Compound; Case; Method; Remark; Result
a free-standing (101) film of 6 cation layers cut from polar orthorhombic (Pca21) Hf0.5Zr0.5O2; polar axis c, Hf and Zr in alternate planes, with 1 × (F⁻ added on the positive face and O replaced by F on the negative face) per 37 Å² cell; r2SCAN+rVV10; not checked against measurements; "relaxation of the metal-layer spacing d_1,2 compared with the bulk crystal (first layer on the positive side of the polarization) -10.0 %; relaxation of the metal-layer spacing d_2,3 compared with the bulk crystal (first layer on the positive side of the polarization) 4.4 %; relaxation of the metal-layer spacing d_3,4 compared with the bulk crystal (first layer on the positive side of the polarization) -4.4 %; relaxation of the metal-layer spacing d_4,5 compared with the bulk crystal (first layer on the positive side of the polarization) 7.1 %; relaxation of the metal-layer spacing d_5,6 compared with the bulk crystal (first layer on the positive side of the polarization) -10.1 %"
freestanding ZrO2 membrane with (111) faces and 2 cation layers, derived from the polar oIII polymorph (Pca2_1); polar c axis, coverage of 4 H2O per 46 Å² on each face; r2SCAN+rVV10; not checked against measurements; relaxation of the metal-layer spacing d_1,2 compared with the bulk crystal (first layer on the positive side of the polarization) 1.2 %
vacuum-separated HfO2 (111) slab containing 5 cation planes and constructed from the nonpolar orthorhombic structure (space group Pbcn); indices based on a 4.9 × 5.7 × 5.2 Å unit cell, +3% in-plane biaxial strain, no adsorbates; r2SCAN+rVV10; this method missed its lab check; "expansion (+) or contraction (−) of the 1–2 cation layer spacing relative to bulk (numbering starts at the outermost layer, both faces averaged) 0.2 %; expansion (+) or contraction (−) of the 2–3 cation layer spacing relative to bulk (numbering starts at the outermost layer, both faces averaged) 0.3 %"